PET-OMat-S (machine-learned potential) gives Br6 Cs2 Fe1 Na1 (Fm-3m) (remark: not the ground state) a ΔEf of -1.4 eV/atom.

r2SCAN gives Be4 Cd1 S1 Te6 Zn2 (Cm) a volume of 24 Å3/atom.

TASK predicts that Ga2 O7 Si2 (C2/m) has a directionally averaged hole effective mass (harmonic mean) of 1.784 mₑ.

r2SCAN predicts that Mg1 Se1 Te2 Zn2 (P3m1) has a C13 of 29.23 GPa, a C33 of 93.48 GPa, a C44 of 17.81 GPa, a ν_VRH of 0.309, a polycrystalline longitudinal sound velocity of 3.961 km s⁻¹ and a vt (polycrystal) of 2.082 km s⁻¹.